Computed values

compound & symmetry & case & theory & remark & result \\
\hline
TiTaRu2 & P4/mmm, tetragonal & (110) facet, 8.7 Å thick film & PBEsol & - & electronic density of states near the Fermi level (within about 0.2 eV) 0.734 states/eV per atom \\
HfSeTe & P3m1, trigonal & free-standing 2D crystal, N = 5 layers & LDA & - & electronic density of states near the Fermi level (within about 0.2 eV) 0.235 states/eV per atom \\
rutile vanadium(IV) oxide & - & (100) facet, 9.2 Å thick film & LDA & - & electronic density of states near the Fermi level (within about 0.2 eV) 0.463 states/eV per atom; spin polarisation near the Fermi level 79.92 %; largest on-site spin moment 1.314 μB \\
Zr6CN5 & C2/m & (100) surface, 14.7 Å film & PBE & doubtful: the k-mesh, or the interpolation on it, may be too coarse & electronic density of states near the Fermi level (within about 0.2 eV) 0.393 states/eV per atom \\
TaW2Mo & C2/c, monoclinic & (001) facet, 9.0 Å thick film & r²SCAN+rVV10 & - & electronic density of states near the Fermi level (within about 0.2 eV) 0.617 states/eV per atom \\
PtCdPb & F-43m, cubic & - & PBE & - & electronic density of states near the Fermi level (within about 0.2 eV) 0.377 states/eV per atom; mean magnitude of the group velocity on the Fermi surface 9.589 10⁵ m/s \\
CaSb2 & - & (010) film, about 9 Å thick, with Eu for the outermost Ca & PBE & - & electronic density of states near the Fermi level (within about 0.2 eV) 0.688 states/eV per atom; spin polarisation near the Fermi level 31.05 %; largest on-site spin moment 6.772 μB \\
TiMoN & I41md, tetragonal & (110) facet, 4.4 Å thick film & r2SCAN & - & electronic density of states near the Fermi level (within about 0.2 eV) 0.885 states/eV per atom \\
1T-cobalt ditelluride & - & free-standing 2D crystal, N = 2 layers & PBE & - & electronic density of states near the Fermi level (within about 0.2 eV) 0.636 states/eV per atom \\
WGeSi & I4mm, tetragonal & (110) facet, 4.6 Å thick film & rev-vdW-DF2 & - & electronic density of states near the Fermi level (within about 0.2 eV) 0.896 states/eV per atom \\
fcc cobalt metal & - & (001) facet, 19.1 Å thick film & RPBE & - & electronic density of states near the Fermi level (within about 0.2 eV) 1.122 states/eV per atom; spin polarisation near the Fermi level -76.27 %; largest on-site spin moment 1.799 μB \\
manganese monoantimonide & - & (10-10) thin film, ≈10 Å thick, Sb → Bi substitution at the outermost Sb sites & PBEsol & - & electronic density of states near the Fermi level (within about 0.2 eV) 0.676 states/eV per atom; spin polarisation near the Fermi level 4.06 %; largest on-site spin moment 3.128 μB \\
PdNiSi2 & Pmn21, orthorhombic & - & PBE & - & electronic density of states near the Fermi level (within about 0.2 eV) 0.308 states/eV per atom \\
LuGa3 & - & (111) film, about 10 Å thick & PBEsol & doubtful & electronic density of states near the Fermi level (within about 0.2 eV) 0.431 states/eV per atom \\
alpha-aluminium & - & - & PBE & - & electronic density of states near the Fermi level (within about 0.2 eV) 0.391 states/eV per atom; mean magnitude of the group velocity on the Fermi surface 14.92 10⁵ m/s \\
B27 titanium monosilicide & - & - & RPBE & - & electronic density of states near the Fermi level (within about 0.2 eV) 0.287 states/eV per atom \\
PdAuSn2 & P-3m1, trigonal & - & r2SCAN & - & electronic density of states near the Fermi level (within about 0.2 eV) 0.338 states/eV per atom; mean magnitude of the group velocity on the Fermi surface 9.995 10⁵ m/s \\
θ-Al2Cu & I4/mcm, tetragonal & - & r²SCAN+D3(BJ) & - & electronic density of states near the Fermi level (within about 0.2 eV) 0.317 states/eV per atom \\
AuCuSnBi & P3m1, trigonal & (11-20) facet, 4.4 Å thick film & r2SCAN & - & electronic density of states near the Fermi level (within about 0.2 eV) 0.328 states/eV per atom \\
indium metal & - & (001) thin film, ≈12 Å thick, In → Sc substitution at the outermost In sites & PBEsol & doubtful & electronic density of states near the Fermi level (within about 0.2 eV) 1.143 states/eV per atom \\
quaternary Heusler VFeCoAl & - & - & PBEsol & - & electronic density of states near the Fermi level (within about 0.2 eV) 0.816 states/eV per atom; mean magnitude of the group velocity on the Fermi surface 1.683 10⁵ m/s; spin polarisation near the Fermi level 78.79 %; largest on-site spin moment 0.590 μB \\
TaPbSe2 & P-6m2, hexagonal & (11-20) facet, 10.2 Å thick film & AM05 & doubtful & electronic density of states near the Fermi level (within about 0.2 eV) 0.345 states/eV per atom \\
B2 CoFe & Pm-3m, cubic & - & PBEsol & doubtful & electronic density of states near the Fermi level (within about 0.2 eV) 0.677 states/eV per atom \\
Mn2HgS3 & Imm2, orthorhombic & - & PBE & doubtful & electronic density of states near the Fermi level (within about 0.2 eV) 0.051 states/eV per atom; spin polarisation near the Fermi level -4.64 % \\